Computed values

formula, symmetry, case, functional, harmonic mean of the directional hole effective masses [m_0]
Li2TaNbO6, R3, under uniaxial strain of +2% in the [0001] direction, LAK, 1.991